Simulation summary

crystal & symmetry & case & theory & calculated energy gap [eV] \\
\hline
HfPdSi & P-62m & (10-10) surface plane, 13.2 Å thick film & r2SCAN+rVV10+SOC & 0.00 \\